First-principles data

According to PBEsol, 6H-rubidium magnesium fluoride (-1.2% (0001) biaxial strain) has a strain component in the direction normal to (0001) of 0.711 %.
At the PET-OMat-S (machine-learned potential) level, Sn6Ge5Si (Cm) shows a Debye characteristic temperature from elastic data of 247.6 K.
According to PBE, Cs2Rb2Cl3Br (P4mm) has a calculated E_g of 4.58 eV.
According to r2SCAN, TiReSSe₃ (P3m1, trigonal) has a net spin moment of 0.11 μ_B/atom.